| Formula | Space group | Case | Method | Remark | Result |
|---|---|---|---|---|---|
| amorphous GaF3 | - | reaction Ga* + 3 F* + H(Me2amd)(g) → Ga vacancy + GaF2(Me2amd)(g) + HF(g) (Me2amd = N,N'-dimethylacetamidinate) at a top Ga atom (originally bonded to 5 F), 1.39 nm² cell | HSE06-D3(BJ)//r²SCAN+rVV10 | r2SCAN+rVV10 missed its lab check on which materials etch; one site of one small amorphous model | overall reaction energy per atom removed 2.01 eV |
| dissociation step *IrCl(CO)3 → *IrCl(CO)2 + *CO on Zn/Ir(111) with 15.5 Zn atoms per nm² already on the surface | - | 1.03 nm² cell | harmonic transition-state theory on optB88-vdW//rev-vdW-DF2 | the same calculation in rev-vdW-DF2 missed its lab check on clean surfaces' barriers; the barrier may be too high, as the path starts above the reactants' lowest state; the path may rise further; only an estimate, as no saddle converged; may be too fast, as any rise to the separated fragments isn't counted; further bonds break past the saddle | log10 of the reaction probability per collision from the gas (300 °C) -3.9 |
| amorphous oxide of In and Zn in the atomic ratio 2:1 | - | O atom (bonded to 2 In and 2 Zn; 3.50 Å from the defect) at interstitial H (charge +1; as a hydroxyl; nearest metals Zn at 2.3 Å, In at 2.6 Å, In at 2.7 Å, In at 2.7 Å and In at 2.8 Å) | r²SCAN | not checked against measurements; a learned potential made the glass; the structure isn't a minimum in HSE06; without the cell's charged background, about 0.2 eV higher per unit of positive charge; with the core hole its sign may differ | initial-state O 1s binding-energy shift (relative to its element's mean in the defect-free film) 0.34 eV; initial-state O 1s binding-energy shift (relative to the same atom without the defect) 0.04 eV |
| amorphous indium silicon oxide (In:Si = 5:1 in atomic ratio) with interstitial hydrogen | - | charge -1, with H bonded to In at 1.88 Å, In at 1.91 Å, and 2.57 Å from the nearest O | r²SCAN | a learned potential made the glass; this method's wavenumbers just missed their lab check | highest harmonic wavenumber of H 1530 cm-1; Bader charge of H -0.45 e |
| a-InGaZnO4 model prepared by cooling at 3 K/ps | - | Ga atom (bonded to 4 O; 3.42 Å from the defect) at an O vacancy (charge 0; the missing O was bonded to 2 In and 2 Zn; nearest metals In at 1.9 Å, In at 1.9 Å, Zn at 2.2 Å, Zn at 2.3 Å and Ga at 3.4 Å) | LAK on r²SCAN geometries | such values missed their lab check; a learned potential made the glass | quadrupole coupling C_Q of ⁷¹Ga -15.9 MHz |
| hydroxyl-terminated β-Ga2O3(010), 5.8 terminal OH and 5.8 bridging OH per nm² | - | reaction O-H* + Sn(iPr)(NMe2)3 → O-Sn(iPr)(NMe2)2* + HNMe2 (first ligand exchange), 1.37 nm² cell | transition-state theory on ωB97M-V//r²SCAN+rVV10 | r2SCAN+rVV10 missed its lab check on barriers; a lower path may exist | log10 of the rate constant of crossing the barrier in s⁻¹ (from the adsorbed state, 100 °C) 9.7; log10 of the rate constant of crossing the barrier in s⁻¹ (from the adsorbed state, 200 °C) 10.4; log10 of the rate constant of crossing the barrier in s⁻¹ (from the adsorbed state, 300 °C) 10.8; log10 of the rate constant of crossing the barrier in s⁻¹ (from the adsorbed state, 400 °C) 11.1 |
| WC | P-6m2 | WC-type structure, in tension along [0001], other stresses relaxed | RPBE | not checked against measurements; in r2SCAN an instability sets in before the peak | engineering tensile strain at the peak stress 27.5 % |
| gaseous GeF2 | - | name: difluorogermylene | G0W0@ωB97X-D3(BJ)//ωB97X-D3(BJ) | - | binding energy of occupied level 1 (counted from the highest, with levels of like energy grouped) 11.9 eV; binding energy of occupied level 2 (counted from the highest, with levels of like energy grouped) 14.5 eV; binding energy of occupied level 3 (counted from the highest, with levels of like energy grouped) 15.4 eV; binding energy of occupied level 4 (counted from the highest, with levels of like energy grouped) 16.1 eV; binding energy of occupied level 5 (counted from the highest, with levels of like energy grouped) 18.9 eV |
| wurtzite AlN with Mg on 25% of the cation sites and Hf on 25% of the cation sites, with the dopants filling adjacent basal planes in turn | - | stress-free, Al24Mg12Hf12N48 cell, single domain | DFT-LDA | not checked against measurements | piezoelectric constant e33 1.62 C/m²; piezoelectric constant e31 -0.52 C/m²; piezoelectric constant e15 -0.43 C/m²; piezoelectric constant e31,f of a clamped film -1.39 C/m² |
| Rh(100) with adsorbed SiHCl2 | - | - | rev-vdW-DF2 | - | shortest bond from adsorbate Cl to surface Rh 2.48 Å; shortest bond from adsorbate Si to surface Rh 2.27 Å; Cl-Si bond length within the adsorbate 2.24 Å; Si-H bond length within the adsorbate 1.49 Å |
| phosphorus segregated at the Ru(0001)∥N-terminated WC-type TaN(0001) coincidence interface | - | substituting for Ru 1.0 Å from the interface plane, one solute atom per 1.01 nm², matched at 16:13 surface cells, rotated by 13.9°, TaN strained by 2.2% and 2.2% | r²SCAN | not checked against measurements; an idealized interface, with no sites tried inside the TaN | segregation energy from a substitutional site in bulk Ru (negative if bound) -0.69 eV |
| reactant complex of the gas-phase protolysis TaH3Cp2 + HCl → TaH3CpCl + CpH | - | singlet | ωB97X-D3(BJ) | - | Ta-C distance (bond that the reaction breaks) 2.38 Å; Ta-C Mayer bond order (bond that the reaction breaks) 2.06; H-Cl distance (bond that the reaction breaks) 1.32 Å; H-Cl Mayer bond order (bond that the reaction breaks) 0.85; Ta-Cl distance (bond that the reaction forms) 4.01 Å; Ta-Cl Mayer bond order (bond that the reaction forms) 0.07 |
| a-SiO2 with 4.1 surface OH sites per nm² | - | band of the O-H stretch of hydrogen-bonded OH bonded to Si (the 2nd highest in wavenumber of 3 such; one mode per cell) at the reacting site before the step O-H* + (O)2Hf(NEtMe)2* → (O)3Hf(NEtMe)* + HNEtMe (earlier: Hf(NEtMe)4 binds at O-H and loses NEtMe as HNEtMe, then the grafted group loses NEtMe as HNEtMe to another O-H), 1.5 nm² cell | r²SCAN+rVV10 | such values missed their lab check in r2SCAN+rVV10; one small patch, and a learned potential made the glass; rough for a hydrogen-bonded group | anharmonic wavenumber (Morse estimate) 3384 cm-1 |
| (NH2 + H)/Si(100)-(2×1) (one pair per dimer, all NH2 on one side of the row) | - | S atom (in F4S, which has no bond to the surface; bonded to 4 F) of reacted SF6 (split into F4S (with no bond to the surface) and 2 × F (on Si)), coverage 0.85 per nm² | HSE06 ΔSCF on r²SCAN+rVV10 geometries | its lab check passed, but had no case like this; other products may be lower; less sure, as electrons probably drifted into a level that the hole pulls down; a charge-transfer final state, so the main line may lie higher | core-level S 2p3/2 binding energy (from the vacuum level of the adsorbate-free surface, calibrated to one measured line) 174.55 eV |
| CH2C* -> CH2* + C* at the Si-terminated tetragonal MoSi2 (112) surface | - | - | harmonic transition-state theory on r²SCAN+rVV10//rev-vdW-DF2 | the same calculation in rev-vdW-DF2 missed its lab check on barriers; the surface itself rearranges; the saddle has no imaginary mode on a rigid slab | log10 of the forward rate constant in s⁻¹ (200 °C) -0.9; log10 of the forward rate constant in s⁻¹ (300 °C) 1.6; log10 of the forward rate constant in s⁻¹ (400 °C) 3.3; log10 of the backward rate constant in s⁻¹ (300 °C, per site at unit coverages) 8.5 |
| pristine (0001) facet of α-phase Al2O3 | - | O atom (in Cl2OW; bonded to W) of reacted WOCl4 (split into Cl2OW (on Al and O) and 2 × Cl (on Al)), coverage 0.73 per nm² | PBEsol ΔSCF on r²SCAN+rVV10 geometries | not checked against measurements; other products may be lower; less sure, as electrons probably drifted into a level that the hole pulls down | core-level O 1s binding-energy shift (relative to O bonded to W in gaseous WOCl4) -2.12 eV |
| reaction RuCp2* → Ru(Cp)* + (Cp)* on Ru(10-15) precovered with 11.8 H per nm² | - | 1.69 nm² cell | harmonic transition-state theory on rev-vdW-DF2 | this method missed its lab check on clean surfaces' barriers; may be too fast, as any rise to the separated fragments isn't counted | log10 of the reaction probability per collision from the gas (300 °C, if the layer doesn't block it) 0.0 |
| a-GeS2 | - | reaction S-S + H2O → S-OH + H-S of one molecule with one S-S bond, at one 2.06 Å bond picked for a low transition state, with the attacked S bonded to 1 S and 1 Ge, and the leaving S to 1 S and 1 Ge at an angle of 100° to the bond, before the molecule comes | r²SCAN+rVV10 | a learned potential made the glass | Bader charge of the attacked S -0.32 e; Bader charge of the leaving S -0.31 e |
| clean Cu(111) | - | C atom (in C5H5Co; bonded to H, 2 C and Co; one of 5 alike) of the adsorbed product of the step Co(C5H5)(CO)* → Co(C5H5)* + CO* (earlier: CoCp(CO)2 dissociates at its bond to CO), coverage 1.14 per nm² | r²SCAN+rVV10 | may be in another magnetic state; the product may have lower forms | bond length C-H 1.08 Å; shortest bond length C-C 1.42 Å; longest bond length C-C 1.43 Å; bond length C-Co 2.11 Å; height above the adsorbate-free surface's top heavy atom 3.5 Å |
| bare AlN(10-10) surface | - | band of the rock of CH3 bonded to N (mixed with the antisymmetric N-C stretch of CH3 bonded to N; the lower in wavenumber of 2 such; 12 modes per cell) at the reacting site after the step Hf(NMe2)4 → Hf(NMe2)3* + NMe2*, 0.9 nm² cell | r²SCAN+rVV10 | the product may have lower forms | share of the named motion in the band 77 % |
| β-Ga2O3 (C2/m) with La on 1.67% of the Ga sites (6.3×10²⁰ cm⁻³) | - | periodic array of neutral dopants, site beside 6 O, at the undoped r2SCAN lattice, no spin-orbit coupling | LAK on r²SCAN geometries | not checked against measurements | shift on doping of the lowest level into which the valence band edge splits -0.132 eV; spectral weight of the lowest level into which the valence band edge splits 8 %; shift on doping of the second-lowest level into which the valence band edge splits 0.011 eV; spectral weight of the second-lowest level into which the valence band edge splits 87 % |
| monoclinic zirconium(IV) oxide | - | (Ca_Zr + N_O) complex, charge +2, spin 1/2, on the O site with 3 Zr at a mean 2.09 Å, about C1 symmetry, nucleus: Ca with 6 O at 2.17 to 2.37 Å and 1 N at 2.94 Å, part of the defect, 2.94 Å from the atom with the most spin | r²SCAN on HSE06 geometries | the isotropic part lacks core polarization | isotropic ⁴³Ca hyperfine coupling a 0.60 MHz; axial ⁴³Ca hyperfine coupling b (A∥ = a + 2b) -0.16 MHz |
| interstitial P in the subsurface of Si-terminated NbSi2(10-12) | - | 1.0 P atoms/nm², most stable site 2.15 to 4.3 Å deep | rev-vdW-DF2 | this method missed its lab check on pure metals; metastable, as a structure with a displaced host atom lies over 1 eV lower | absorption energy (P taken from gaseous PH3 minus 3/2 H2, negative if exothermic) 2.33 eV; energy relative to P on the surface 3.81 eV |
| Mo((CH3)3CN)2Cl2* → Mo((CH3)3CN)Cl2* + (CH3)3CN* over Mo(110) at 24.0 preadsorbed B per nm² | - | 1.75 nm² cell | harmonic transition-state theory on rev-vdW-DF2 | this method missed its lab check on clean surfaces' barriers; an adsorbed state may be short-lived; the barrier may be far too high, as the path may not begin at the reactant's lowest pose; the search may have missed a lower arrangement of the layer; may be too fast, as any rise to the separated fragments isn't counted | log10 of the forward rate constant in s⁻¹ (200 °C) -8.2; log10 of the forward rate constant in s⁻¹ (300 °C) -3.9; log10 of the forward rate constant in s⁻¹ (400 °C) -0.9 |
| Ta(NH2)3I2 + NH3 → Ta(NH2)4I + HI TS (protolysis, gas phase) | - | singlet path | ωB97X-D3(BJ) | - | magnitude of the imaginary frequency 154 cm-1; total Hirshfeld charge on the first reactant's atoms 0.01 e |
| interstitial H near the SiO2/Ge(001) interface | - | 5.6 Å into the amorphous SiO2 from interface 2, bonded to 1 O at charge +1, bonded to 1 Si at charge -1, Fermi level at the VBM of Ge, against H2 molecules | HISS | one site in one model; its depth differs with its charge; not checked against measurements | formation energy (charge +1) 0.30 eV |
| the aqueous equilibrium [TeO(OH)2(H2O)2] + C2H2O4 ⇌ [Te(C2HO4)(OH)3(H2O)2] | - | ligand, in any protonation state: oxalate | r²SCAN-D4/SMD//B3LYP-D4 with 12 explicit outer waters | not checked against measurements, and ωB97M-V/SMD's mean absolute error on binding constants is 2.5 log units | log10 of the equilibrium constant at 25 °C 0.4 |
| gas-phase ion-pair formation e⁻ + Se(NMe2) → Se⁻ + NMe2⁺ (rearranged) + e⁻ | - | - | r²SCAN-D4//ωB97X-D3(BJ) | not checked against measurements | thermochemical threshold energy at 0 K 6.40 eV |
| amorphous Nb2O5 | - | reaction Nb-O + H2S → Nb-SH + H-O of one molecule with one Nb-O bond, at one 1.86 Å bond picked as typical, with the attacked Nb bonded to 6 O, and the leaving O to 2 Nb at an angle of 145° to the bond | rev-vdW-DF2 on r²SCAN+rVV10 geometries | the same calculation in r2SCAN+rVV10 missed its lab check on reaction energies; a learned potential made the glass; other bonds change too; the search is unsure in glasses with a metal; the molecule splits at another bond first | reaction energy (from the free gas and the empty glass, negative if favourable) 0.45 eV |
| bare TiN(100) surface | - | C atom (in C4H10N; bonded to 3 H and C; one of 2 alike) of the adsorbed product of the step SiH2(NEt2)2 → SiH2(NEt2)* + NEt2*, coverage 0.86 per nm² | PBEsol ΔSCF on r²SCAN+rVV10 geometries | its lab check passed, but had no case like this; the program warned about the relaxation's electronic state; the product may have lower forms; the hole is probably overscreened in this small cell | core-level C 1s binding energy (from the Fermi level, calibrated to one measured line) 285.67 eV |
| LaCl3(10-10) | - | reaction La(Me2amd)* + Cl* + H(Me2amd)(g) → La(Me2amd)2* + HCl(g) (Me2amd = N,N'-dimethylacetamidinate) at a top La atom (originally bonded to 8 Cl), 1.96 nm² cell | rev-vdW-DF2//r²SCAN+rVV10 | not checked against measurements | reaction energy of the ligand's uptake 0.47 eV |
| amorphous oxide of Ga and Zn in the atomic ratio 2:1 | - | Ga atom (bonded to 5 O; 2.37 Å from the defect) at interstitial H (charge -1; as a hydroxyl; nearest metals Ga at 2.4 Å, Zn at 2.5 Å, Zn at 2.7 Å, Ga at 3.2 Å and Ga at 3.2 Å) | r²SCAN | such values missed their lab check; a learned potential made the glass; metals trap two of the electrons | quadrupole coupling C_Q of ⁷¹Ga 9.6 MHz; field-gradient asymmetry η 0.89 |